Simulation summary

Task: estimate the PET-OMat-S (machine-learned potential) result for a neutral K vacancy (V_K) in trigonal K₂As₂SnS₆ in P3̄ (vs. pure elements, 33 atoms/cell).
Answer: formation energy 2.8 eV